DFT results

the reaction IrO(cod)* → IrO* + cod* on Ir(211), cod: 1,5-cyclooctadiene; RPBE//rev-vdW-DF2; E_a from the adsorbed reactant: 0.87 eV
dissociation of adsorbed CH2C(C)C(CH2)CH2 into adsorbed CH2C(C)C(CH)CH2 and H on Ru(10-15); r2SCAN+rVV10//rev-vdW-DF2 (remark: the same calculation in rev-vdW-DF2 missed its lab check); E_a from the adsorbed reactant: 0.84 eV
reaction Mo(N(CH3)2)4* → Mo(N(CH3)2)3* + N(CH3)2* on Si-terminated hexagonal MoSi2(10-11); optB88-vdW//rev-vdW-DF2 (remark: the same calculation in rev-vdW-DF2 missed its lab check; the saddle has no imaginary mode on a rigid slab; further bonds break past the saddle); E_a from the adsorbed reactant: 0.11 eV; energy of the activated complex relative to the reactant in the gas phase: -2.37 eV
reaction C2H5* → C2H4* + H* on Al-terminated θ-CuAl2(001) precovered with 4.1 C2H5 per nm², in-plane cell area 1.46 nm²; r2SCAN+rVV10//rev-vdW-DF2 (remark: the same calculation in rev-vdW-DF2 missed its lab check on clean surfaces' barriers; the surface itself rearranges); E_a from the adsorbed reactant: 1.60 eV; reverse activation barrier from the separately adsorbed products: 1.49 eV; ΔΔE_TS (covered − clean, each vs. gas phase): 0.11 eV
the reaction W(C2H4)* → W* + C2H4* on W(110); RPBE//rev-vdW-DF2; E_a from the adsorbed reactant: 0.35 eV
the reaction HfCl4* → HfCl3* + Cl* on Hf/N-terminated HfN(100); r2SCAN+rVV10//rev-vdW-DF2 (remark: the same calculation in rev-vdW-DF2 missed its lab check; the program warned about an electronic state); E_a from the adsorbed reactant: 1.17 eV; energy of the activated complex relative to the reactant in the gas phase: -3.82 eV
the reaction Al(CH3CH(CH2)CH3)2(Cp)* → Al(CH3CH(CH2)CH3)(Cp)* + CH3CH(CH2)CH3* on Al-terminated γ-TiAl(110); RPBE//rev-vdW-DF2 (remark: the saddle has no imaginary mode on a rigid slab; the reactant is unbound in this method, so this means little); E_a from the adsorbed reactant: 0.06 eV
SiH2F2* → SiHF2* + H* step on the Ni-terminated δ-Ni2Si(100) slab (axes b < a < c); r2SCAN+rVV10//rev-vdW-DF2 (remark: the same calculation in rev-vdW-DF2 missed its lab check; it probably has a faster way to split); E_a from the adsorbed reactant: 0.16 eV; energy of the activated complex relative to the reactant in the gas phase: -1.97 eV